Calculated properties

PBE gives cubic barium titanium oxide (Pm-3m, no. 221) ((001) in-plane biaxial strain of +1%) (remark: doubtful) a hole conductivity effective mass (directional harmonic mean) of 1.185 m0.